First-principles data

1. (Y, Li) co-doped rutile TiO2 (2 Ti-site Y and 2 interstitial Li in 8 f.u.), lowest arrangement found, stress-free, space group Ima2, the ideal rutile cell's axes a ≤ b: r2SCAN+rVV10 (remark: not checked against measurements; functionals disagree on how polar it is; the cell is polar, so this may be a frozen ferroelectric's response; undoped rutile TiO2 comes out much too soft; includes local shifts around the defects) ionic polarization P_ion (nominal charges) 21.5 μC/cm²
2. anatase TiO2 with 1 Sc for Ti and 1 V for Ti in 16 formula units, lowest arrangement found, stress-free, space group P1, the ideal anatase cell's axes a ≤ b: DFT (LDA) (remark: not checked against measurements; the cell is polar, so this may be a frozen ferroelectric's response; includes local shifts around the defects) ionic polarization P_ion (nominal charges) 4.4 μC/cm²
3. perovskite SrTiO3 with 4 Ba for Sr in 8 formula units, one quasi-random cell, (110) film at +2% biaxial strain, space group Cc, pseudocubic axes a ≤ b: DFT-PBEsol (remark: not checked against measurements; for one orientation of the dopants; the cell is polar, so this may be a frozen ferroelectric's response; omits the quantum motion that keeps real SrTiO3 non-polar; includes local shifts around the defects) ionic polarization P_ion (nominal charges) 26.9 μC/cm²
4. Zr-doped CaTiO3 perovskite (5 Zr replacing Ti per 8 f.u.), single SQS, zero stress, space group P1, pseudocubic axes with a ≤ b ≤ c: DFT (LDA) (remark: not checked against measurements; the cell is polar, so this may be a frozen ferroelectric's response; includes local shifts around the defects) ionic polarization P_ion (nominal charges) 5.2 μC/cm²
5. perovskite CaTiO3 with 2 Ga for Ti and 1 O vacancy in 8 formula units, lowest arrangement found, stress-free, space group Pm, pseudocubic axes a ≤ b ≤ c: DFT-PBEsol (remark: not checked against measurements; the cell is polar, so this may be a frozen ferroelectric's response; includes local shifts around the defects) ionic polarization P_ion (nominal charges) 3.5 μC/cm²
6. perovskite superlattice with SrTiO3 and CaZrO3 layered parallel to the (110) plane, 1 and 1 cation planes in turn, stress-free, space group Ccc2, pseudocubic axes a ≤ b: r2SCAN+rVV10 (remark: not checked against measurements; the cell is polar, so this may be a frozen ferroelectric's response; omits the quantum motion that keeps real SrTiO3 non-polar) ionic polarization P_ion (nominal charges) 27.1 μC/cm²
7. rutile TiO2 with 1 Ti replaced by Al and 1 O by Cl in a supercell of 16 formula units, space group Cm, lowest-energy configuration sampled, fully relaxed at zero pressure, a ≤ b in the parent rutile frame: DFT-PBEsol (remark: not checked against measurements; the rutile cell can't hold a distortion that may lower it; the cell is polar, so this may be a frozen ferroelectric's response; undoped rutile TiO2 comes out much too soft; includes local shifts around the defects) ionic polarization P_ion (nominal charges) 5.6 μC/cm²
8. anatase TiO2 with 1 Zn for Ti and 1 interstitial Zn in 8 formula units, lowest arrangement found, stress-free, space group P1, the ideal anatase cell's axes a ≤ b: DFT-PBEsol (remark: not checked against measurements; the cell is polar, so this may be a frozen ferroelectric's response; includes local shifts around the defects) ionic polarization P_ion (nominal charges) 9.6 μC/cm²
9. perovskite SrTiO3 supercell of 8 formula units with 1 Ti replaced by Y and another 1 by Nb, lowest-energy config. found, stress = 0, SG P1, pseudocubic a ≤ b ≤ c: DFT (LDA) (remark: not checked against measurements; the cell is polar, so this may be a frozen ferroelectric's response; omits the quantum motion that keeps real SrTiO3 non-polar; includes local shifts around the defects) ionic polarization P_ion (nominal charges) 21.5 μC/cm²
10. perovskite SrTiO3 with 1 Mg for Sr in 8 formula units, stress-free, space group Amm2, pseudocubic axes a ≤ b ≤ c: r2SCAN+rVV10 (remark: not checked against measurements; the cell is polar, so this may be a frozen ferroelectric's response; omits the quantum motion that keeps real SrTiO3 non-polar; includes local shifts around the defects) ionic polarization P_ion (nominal charges) 29.3 μC/cm²
11. perovskite cell of 8 SrHfO3 units with co-substitution of 1 Hf by Ta and 1 O by N, lowest-energy config. found, stress = 0, SG P1, pseudocubic a ≤ b ≤ c: DFT (LDA) (remark: not checked against measurements; the cell is polar, so this may be a frozen ferroelectric's response; includes local shifts around the defects) ionic polarization P_ion (nominal charges) 2.6 μC/cm²
12. (La, Mo) co-doped anatase TiO2 (2 La_Ti + 1 Mo_Ti in 8 f.u.), lowest in energy of the arrangements tried, cell shape and volume relaxed, space group P1, parent anatase cell axes with a ≤ b: DFT-PBEsol (remark: not checked against measurements; the anatase cell is probably only metastable; the anatase cell is partly reconstructed; the cell is polar, so this may be a frozen ferroelectric's response; includes local shifts around the defects) ionic polarization P_ion (nominal charges) 9.1 μC/cm²